Computed values

crystal	system	functional	remark	transition-state energy (relative to the separated reactants) [eV]	activation barrier (from the adsorbed state) [eV]
amorphous SiO2 film surface with an areal OH density of 4.1/nm²	reaction [C4H7O2]* + Ru(EtCp)2 → EtCp* + [C4H7O2]Ru(EtCp) (Ru(EtCp)2 = bis(ethylcyclopentadienyl)ruthenium) at a full inhibitor layer of butanoic acid (bound by nPrCOOH + OH* → C4H7O2* + H2O; 3.4 per nm²), A = 1.45 nm² per cell	ωB97M-V//r2SCAN+rVV10	not checked against measurements; a higher saddle may lie on the way; from a constrained structure, not a true saddle; one patch of a glass that a learned potential made; the slab has a lower form	3.23	4.23